Calculated properties

Compound, System, Method, Remark, Binding energy E_b of the zirconium 3d5/2 level with respect to the vacuum level of the surface without adsorbates (calibrated to one measured line) [eV]
"hydroxylated monoclinic ZrO2(-111), with 4.5 bridging OH per nm²", "surface Zr atom (bonded to 6 O, and to N of the adsorbate; 1.2 Å below the adsorbate-free surface's top heavy atom) beside the adsorbed product of the step O-Zr(C5H5)(NMe2)2* + O3 → O-Zr(C5H5)(NMe2)(NMeCH2-OOOH)* (earlier: ZrCp(NMe2)3 binds at O-H and loses NMe2 as HNMe2), coverage 0.75 per nm²", r²SCAN ΔSCF on r²SCAN+rVV10 geometries, "its lab check passed, but had no case like this; its calibration, in a metal, may not carry over; the product may have lower forms; less sure for a transition metal in a compound", 186.29
"hydroxylated α-cristobalite SiO2(101) (single silanols, 4.9 OH/nm²)", "Zr atom (in C6H18N3O3Zr; bonded to 3 N, and to 2 O of the surface) of the adsorbed product of the step O-Zr(NMe2)3* + O3 → O-Zr(NMe2)2(NMeCH2-OOOH)* (earlier: Zr(NMe2)4 binds at O-H and loses NMe2 as HNMe2), adsorbed at a surface density of 0.61 × 10¹⁴ per cm²", HSE06 ΔSCF on r²SCAN+rVV10 geometries, "its lab check passed, but had no case like this; its calibration, in a metal, may not carry over; the product may have lower forms; less sure for a transition metal in a compound", 186.47